| Crystal | Symmetry | Functional | net magnetization [μB/atom] |
|---|---|---|---|
| orthorhombic La2NTeF | Cmme | r2SCANh | 0.00 |
| orthorhombic Ni2Ag3F7 | Immm | r2SCAN+U | 0.00 |
| cubic HgTl2Br4 | Fd-3m | r2SCAN+rVV10 | 0.00 |
| rhombohedral SnNi9Ti2 | R-3m | r2SCAN | 0.00 |
| tetragonal TaAlO4 | I4_1md | HSE06 | 0.00 |
| cubic SrI2 | Fm-3m | PBE | 0.00 |
| monoclinic Zn12Pd5Ca2 | Cm | r2SCAN | 0.00 |
| Li2S | P63mc | HSE06 | 0.00 |
| orthorhombic Be3O2F2 | Cmc2_1 | r2SCAN | 0.00 |
| tetragonal Hg2MgCs2Te4 | I-42d | PBE | 0.00 |
| orthorhombic TaLu3O7 | C222_1 | r2SCAN | 0.00 |
| LaMnO3 | Imma | r2SCAN+U | 0.80 |